Formula; Case; Functional; Remark; Binding energy against the free atom (positive if bound) [eV]
single Co adatom on TiN(111) with 1 ML of O occupying the sites of the next N layer; not reacted with the substrate; r²SCAN+rVV10; "this method missed its lab check; an idealized termination"; 2.86
a single Bi adatom on Cu(111); unreacted with the surface; r²SCAN+rVV10; this method missed its lab check; 2.99
single W adatom on Ru(0001), with a quarter layer of O in hcp hollows (2×2); reactive adsorption included; r²SCAN+rVV10; "this method missed its lab check; it reacts with the surface, and a lower structure may well be missing; the slab's magnetism may be an artefact"; 7.61
Rh/RuO2(110) (single adatom, bare surface); not reacted with the substrate; r²SCAN+rVV10; "this method missed its lab check; the slab's magnetism may be an artefact"; 3.25
single Au atom adsorbed on the pristine β-Si3N4(0001) surface; not reacted with the substrate; rev-vdW-DF2; "the same calculation in r2SCAN+rVV10 missed its lab check; the surface is metastable, as it has a lower form"; 2.47
Ag/AlN(10-10) (single adatom, bare surface); not reacted with the substrate; HSE06+D3(BJ)//r²SCAN+rVV10; the same calculation in r2SCAN+rVV10 missed its lab check; 1.57
single Nb adatom on a MoS2 monolayer; not reacted with the substrate; rev-vdW-DF2; "the same calculation in r2SCAN+rVV10 missed its lab check; the program warned about an electronic state"; 2.95
Bi/Co(0001) (single adatom); not reacted with the substrate; RPBE; the same calculation in r2SCAN+rVV10 missed its lab check; 2.97
isolated Al atom on 2×1-reconstructed Si(100) with each dimer atom capped by one H; reactive adsorption included; HSE06+D3(BJ)//r²SCAN+rVV10; "the same calculation in r2SCAN+rVV10 missed its lab check; it reacts with the surface, and a lower structure may well be missing"; 1.32
single Ru adatom on clean Ge(100)-p(2×2) with buckled dimers; reactive adsorption included; DFT-PBEsol; "the same calculation in r2SCAN+rVV10 missed its lab check; an atom lies within the surface; it reacts with the surface, and a lower structure may well be missing"; 5.51
single Ag adatom on monolayer h-BN; not reacted with the substrate; DFT-PBEsol; the same calculation in r2SCAN+rVV10 missed its lab check; 0.13
homoepitaxial W adatom on W(110); not reacted with the substrate; DFT-PBEsol; the same calculation in r2SCAN+rVV10 missed its lab check; 7.63
Au/GaAs(110) (single adatom, bare surface); not reacted with the substrate; rev-vdW-DF2; the same calculation in r2SCAN+rVV10 missed its lab check; 2.25
a single Co adatom on bare InP(110); including any reaction with the surface; r²SCAN+rVV10; "this method missed its lab check; an atom lies within the surface; it reacts with the surface, and a lower structure may well be missing"; 2.96
Ir/GaN(10-10) (single adatom, bare surface); not reacted with the substrate; HSE06+D3(BJ)//r²SCAN+rVV10; the same calculation in r2SCAN+rVV10 missed its lab check; 3.56
single Co adatom on a WSe2 monolayer; not reacted with the substrate; HSE06+D3(BJ)//r²SCAN+rVV10; the same calculation in r2SCAN+rVV10 missed its lab check; 0.87
single W adatom on θ-TaN(0001), with a full layer of NH in the places of the next N; not reacted with the substrate; RPBE; "the same calculation in r2SCAN+rVV10 missed its lab check; rests on an intact structure that is metastable against reacting with the surface; an idealized termination"; 3.58
single Cu adatom on α-cristobalite SiO2(101) with 4.9 Si-CH3 per nm²; not reacted with the substrate; r²SCAN+rVV10; this method missed its lab check; 0.48
one Mo adatom on the clean monoclinic HfO2(-111) surface; not reacted with the substrate; rev-vdW-DF2; "the same calculation in r2SCAN+rVV10 missed its lab check; rests on an intact structure that is metastable against reacting with the surface"; 1.43
a single In adatom on graphene; unreacted with the surface; DFT-PBEsol; the same calculation in r2SCAN+rVV10 missed its lab check; 0.96
one tungsten atom adsorbed on a 1T-phase SnS2 monolayer; reactive adsorption included; HSE06+D3(BJ)//r²SCAN+rVV10; "the same calculation in r2SCAN+rVV10 missed its lab check; it reacts with the surface, and a lower structure may well be missing"; 6.42
a single Ti adatom on monolayer WS2; unreacted with the surface; HSE06+D3(BJ)//r²SCAN+rVV10; the same calculation in r2SCAN+rVV10 missed its lab check; 1.84
single molybdenum adatom on bare WC(0001) ending in W; not reacted with the substrate; r²SCAN+rVV10; this method missed its lab check; 4.57
a single Bi adatom on Ta(110); unreacted with the surface; RPBE; the same calculation in r2SCAN+rVV10 missed its lab check; 3.61
a single Ir adatom on monolayer MoTe2; unreacted with the surface; HSE06+D3(BJ)//r²SCAN+rVV10; the same calculation in r2SCAN+rVV10 missed its lab check; 3.42
single Mo adatom on a MoSe2 monolayer; not reacted with the substrate; HSE06+D3(BJ)//r²SCAN+rVV10; the same calculation in r2SCAN+rVV10 missed its lab check; 1.25
single Sb atom adsorbed on the pristine β-Mo2N(001) surface; not reacted with the substrate; r²SCAN+rVV10; "this method missed its lab check; the slab's magnetism may be an artefact"; 4.72
single Cu adatom on bare hexagonal La2O3(0001); not reacted with the substrate; DFT-PBEsol; the same calculation in r2SCAN+rVV10 missed its lab check; 1.25
Au/Pt(111) (single adatom); not reacted with the substrate; DFT-PBEsol; the same calculation in r2SCAN+rVV10 missed its lab check; 3.22
Rh/TiC(100) (single adatom, bare surface); not reacted with the substrate; DFT-PBEsol; the same calculation in r2SCAN+rVV10 missed its lab check; 5.07
Ag/Ti(0001) (single adatom); not reacted with the substrate; RPBE; "the same calculation in r2SCAN+rVV10 missed its lab check; the slab's magnetism may be an artefact"; 2.40
a single Pt adatom on bare TaC(100); unreacted with the surface; RPBE; the same calculation in r2SCAN+rVV10 missed its lab check; 4.15